Simulation summary

crystal  space group  case  theory  remark  smallest-magnitude principal value of the ³¹P hyperfine tensor [MHz]  ³¹P hyperfine parameter A_yy (principal value of intermediate magnitude) [MHz]  strongest principal phosphorus-31 hyperfine coupling [MHz]
zincblende gallium(III) phosphide  F-43m  (Te_P + V_Ga) complex, charge -1, spin 1/2, about Cs symmetry, nucleus: P with 4 Ga at 2.36 to 2.38 Å, 3.79 Å from the atom with the most spin, mean of 2 alike  hybrid DFT (HSE06)  the isotropic part lacks core polarization  23.9  24.9  78.3
beta-trisilicon tetranitride  P63/m  (P_Si + Ti_Si) complex, charge -2, spin 1/2, about C1 symmetry, nucleus: P with 3 N at 1.66 to 1.77 Å, part of the defect, 3.25 Å from the atom with the most spin  hybrid DFT (HSE06)  the isotropic part lacks core polarization  36.1  36.9  55.3
zinc-blende InP  F-43m  In on P's site, charge +2, spin 1, about C3v symmetry, nucleus: P with 4 In at 2.55 to 2.56 Å, 8.15 Å from the atom with the most spin, mean of 3 alike  hybrid DFT (HSE06)  the ground state is unsure; the isotropic part lacks core polarization  4.73  4.93  11.3